DFT results

amorphous InGaZnO₄ generated with a cooling rate of 3 K/ps, H atom (of a hydroxyl; nearest O at 0.990 and 1.70 Å; its O has Zn at 1.94 Å (which has 4 O), In at 2.11 Å (5 O)) at interstitial H (charge +1; as a hydroxyl; nearest metals Zn at 2.5 Å, In at 2.6 Å, Ga at 2.9 Å, Zn at 2.9 Å and Zn at 3.1 Å); HSE06 on r2SCAN geometries (remark: such values missed their lab check, which had only other elements; a learned potential made the glass; includes a lasting rearrangement of the glass); quadrupolar coupling C_Q(²H): 0.215 MHz; η (EFG): 0.04